Calculated properties

Crystal & Space group & Case & Theory & Remark & Surface energy per unit area [J/m2] & expt. \\
\hline
(0001) Ag surface & R-3m, #166 & 4.7 Å thick film & r2SCAN & - & 0.90 & Ag (Fm-3m): mean surface energy = 1.14 J/m² (crystal-vapor) \\
(10-10) CN2Ti3 surface & P-3m1, #164 & 5.2 Å thick film & PET-MAD-S 1.6 (machine-learned potential) & - & 3.39 & - \\
(001) GeMo surface & P213, #198 & 7.4 Å thick film & PBE & doubtful: it includes the strain energy of another functional's geometry & 1.68 & - \\
(11-20) C2NbSi surface & R3m, #160 & 8.0 Å thick film & optB88-vdW & doubtful: it includes the strain energy of another functional's geometry & 1.91 & - \\
(110) AlAs surface & - & 4.1 Å thick film & PBE & - & 0.57 & - \\
(001) FeSb2 surface & Pnnm, #58 & 7.8 Å thick film & MACE-MPA-0 (machine-learned potential) & - & 0.94 & - \\
CoAgAl2 & P4/mmm & (110) surface, 8.1 Å film & MACE-MPA-0 (machine-learned potential) & - & 1.30 & - \\
hexagonal FeSe & P63/mmc & (10-10) surface, 6.6 Å film & CHGNet 0.3.0 (machine-learned potential) & - & 0.36 & - \\
(100) As3GaIn2 surface & Imm2, #44 & 4.2 Å thick film & PET-MAD-S 1.6+D3(BJ) (machine-learned potential) & - & 0.60 & - \\
(110) GaP surface & - & 9.6 Å thick film & PBE+D4 & - & 1.10 & surface energy = 1.9 J/m² (zinc-blende, (110) face) \\
ZrO2 & P42/nmc & (100) surface, 3.6 Å film & TPSS & doubtful: it includes the strain energy of another functional's geometry & 0.86 & ZrO2 (tetragonal, P42/nmc): mean surface energy = 0.9 J/m² (nanostructure, surface enthalpy, nanocrystalline samples, area from XRD crystallite size, oxide melt solution calorimetry) \\
tetragonal SiS2 & I-42d & (110) surface, 11.4 Å film & MACE-MPA-0 (machine-learned potential) & - & 0.46 & - \\
(100) AgCu2Sn surface & Pmn21, #31 & 6.7 Å thick film & PBE & doubtful: it includes the strain energy of another functional's geometry & 0.82 & - \\
PdNiSi2 & Pmmn & (010) surface, 8.2 Å film & r2SCAN & - & 1.35 & - \\
(010) PdSi2Ti surface & P21/m, #11 & 7.0 Å thick film & PBEsol & - & 1.58 & - \\
(110) AlMn2Zn surface & P4/mmm, #123 & 7.7 Å thick film & PBEsol & - & 2.06 & - \\
(100) D0a NbNi3 surface & - & 6.3 Å thick film & r2SCAN & - & 2.33 & - \\
(001) SZr surface & P4/nmm, #129 & 16.1 Å thick film & PET-OMAD-S (machine-learned potential) & - & 0.28 & - \\
(11-20) C2K2Pt surface & P-3m1, #164 & 5.1 Å thick film & PBEsol & - & 0.30 & - \\
CaCl2 & Fm-3m & (110) surface, 4.7 Å film & MACE-MPA-0 (machine-learned potential) & - & 0.15 & - \\
FeNi2 & I4/mmm & (110) surface, 3.6 Å film & EAM (force field) & - & 1.79 & - \\
(110) GaSb surface & - & 6.5 Å thick film & PBEsol & - & 0.59 & - \\
(010) C5W6 surface & C2/m, #12 & 9.1 Å thick film & PBE & - & 2.77 & - \\
(11-20) FeNi surface & P-6m2, #187 & 8.6 Å thick film & r2SCAN & doubtful: it includes the strain energy of another functional's geometry & 2.20 & - \\
(001) NbO4Y surface & P2/c, #13 & 5.3 Å thick film & r2SCAN & - & 0.99 & - \\
(001) pyrite PdSe2 surface & - & 9.2 Å thick film & PET-MAD-S 1.6 (machine-learned potential) & - & 0.26 & - \\
TaNb3Mo2 & P-3m1 & (11-20) surface, 9.1 Å film & PBEsol & - & 2.66 & - \\
(110) Al2CoPtRu2 surface & P4mm, #99 & 8.2 Å thick film & PBEsol & doubtful: it includes the strain energy of another functional's geometry & 2.31 & - \\
(100) Cd2Hg3Se2Te3 surface & Imm2, #44 & 4.5 Å thick film & MACE-MPA-0 (machine-learned potential) & - & 0.10 & - \\
TaNb & Cmme & (010) surface, 7.0 Å film & AM05 & - & 2.62 & - \\
SnSiO4 & Pmn21 & (100) surface, 9.0 Å film & RPBE & doubtful: it includes the strain energy of another functional's geometry & 0.86 & - \\
(10-10) GaTi2 surface & P63/mmc, #194 & 3.9 Å thick film & PET-MAD-S 1.6 (machine-learned potential) & - & 2.27 & - \\